We ran PBE on HfWCo₂ [No. 123] and found that its calculated VBM–CBM gap is 0.0 eV.
When Pb₃SnS₄ [No. 123] (biaxially strained by +0.8% in the (110) plane) is calculated with PBEsol, the calculated VBM–CBM gap is 0.0 eV.
When GaSc₃O₆ [No. 146] (biaxially strained by +0.5% in the (0001) plane) is calculated with GW (G0W0@PBE), the calculated VBM–CBM gap is 6.4 eV.
When PdCu₄Al₄Sn [No. 8] (biaxially strained by +0.5% in the (001) plane) is calculated with PBE, the calculated VBM–CBM gap is 0.0 eV.
When KSr₂AsI₂ [No. 187] (constrained to the RbSr₂AsI₂ lattice) is calculated with HSE06@PBE, the calculated VBM–CBM gap is 1.6 eV.
We ran HSE06@PBE on InGa3Se2S2 [P3m1] (+3% biaxial strain in the (0001) plane) and found that its calculated VBM–CBM gap is 1.0 eV.
When SnTeO₄ [No. 65] (5 GPa) is calculated with PBE+D3(BJ), the calculated VBM–CBM gap is 0.5 eV.
We ran GW (G0W0@PBE) on Al₃As₂Sb [No. 156] (-0.75% strain applied along the [0001] axis) and found that its calculated VBM–CBM gap is 1.3 eV.